{"compound": "Sn4SiCGe4", "space_group": "P1", "system": "+1% biaxial strain in the (001) plane", "method": "HSE06", "calculated min. direct gap [eV]": 0.262}
{"compound": "Mg2RhCuO6", "space_group": "R3", "system": "+1% uniaxial strain along [11-20]", "method": "SevenNet-l3i5 (machine-learned potential)", "total energy per atom referenced to zero strain [meV atom⁻¹]": 0.396, "uniaxial normal stress (compression negative) [GPa]": 1.241}